1. hydroxylated α-cristobalite SiO$_2$(101) (single silanols, 4.9 OH/nm²), F atom (in HF, which has no bond to the surface; bonded to H; accepting 2 H bonds from O, donating an H bond to O) of reacted atomic F (turned into HF (with H from the slab, with no bond to the surface)), coverage 0.61 per nm²: r²SCAN+rVV10 (remark: other products may be lower) bond length d(F-H) 0.97 angstrom, smallest hydrogen–acceptor separation in hydrogen bonds donated to this atom by oxygen 1.81 angstrom, H···O distance of the donated hydrogen bond 1.53 angstrom, vertical offset Δz from the highest non-H atom of the pre-adsorption surface 0.9 angstrom